[r²SCANh] monoclinic Cu2MnF6 (space group C2/m, no. 12): maximum local moment m_max = 4.18 μ_B, μ0M = 0.00 T, energy by which FM order is favored over the best competing order = -24 meV per magnetic atom